Computed values

DFT-r2SCAN gives an O atom (bonded to 1 Ga and 2 Zn; 3.31 Å from the defect) at interstitial H (charge -1; as a hydroxyl; nearest metals Zn at 2.6 Å, In at 2.7 Å, Ga at 2.7 Å, Zn at 2.8 Å and Ga at 2.9 Å) in low-density non-crystalline InGaZnO4 (mass density 4.75 g/cm³) (remark: such values missed their lab check; a learned potential made the glass; metals trap two of the electrons, and in HSE06 such forms are almost never as stable as charge +1; includes a lasting rearrangement of the glass) a ¹⁷O C_Q of 4.89 MHz and an electric field gradient asymmetry parameter of 0.27.